compound & space group & theory & occupied Au d-band center [eV] \\
\hline
LuAuSn & F-43m & r2SCAN & -5.86 \\